Simulation summary

Compound	Symmetry	Case	Theory	Remark	Surface formation energy [J/m^2]
CaPd2InGa	P4/nmm	(100) surface, 8.7 Å film	HSEsol	doubtful: it includes the strain energy of another functional's geometry	1.03
Ru2CuAl3	Pmma	(100) surface, 10.4 Å film	MS1	doubtful: it includes the strain energy of another functional's geometry	2.22
tetragonal Bi1 Mg2 Pd1 (110)	#123	4.6 Å thick film	r2SCAN+SOC	-	0.65
CsCl-type LuCd	Pm-3m	(110) surface, 15.3 Å film	r²SCAN	-	1.18
L21 MnRu2Ga (110)	-	8.4 Å thick film	PET-OMat-S (machine-learned potential)	not the ground state	2.25
orthorhombic P2 Zn1 (100)	#33	13.8 Å thick film	HSE	-	0.53
rutile VO2	P42/mnm	(110) surface, 12.8 Å film	GGA-PBEsol	-	0.39
trigonal Hf1 N1 Ti1 (11-20)	#156	15.5 Å thick film	GGA-PBEsol	-	2.40
Au3Ge2	P-1	(110) surface, 8.9 Å film	LDA	doubtful: it includes the strain energy of another functional's geometry	1.06
tetragonal Br5 Cs2 I1 Ti1 (100)	#107	7.7 Å thick film	LDA	doubtful: it includes the strain energy of another functional's geometry	0.13
La5IrGa2	Pbam	(100) surface, 11.9 Å film	HSE12s	doubtful: it includes the strain energy of another functional's geometry	0.71
tetragonal Ag1 Ti1 Zr1 (100)	#129	10.4 Å thick film	HSE	doubtful: it includes the strain energy of another functional's geometry	1.85
tetragonal Ga2 Mn5 Zn1 (100)	#139	7.5 Å thick film	r²SCAN	doubtful	1.32
orthorhombic Ge1 Zr1 (010)	#63	5.0 Å thick film	GGA-PBEsol	-	1.49
monoclinic Ba2 Mg1 Sr8 (110)	#12	6.1 Å thick film	r²SCAN	-	0.42
tetragonal Ga1 N1 Sr1 (110)	#129	10.7 Å thick film	r²SCAN	-	0.51